Simulation summary

Compound, Space group, Theory, Calculated smallest direct gap [eV]
LaCuW2O8, P-1, HSE06, 2.73
BaGe2PN5, P212121, HSE06, 3.83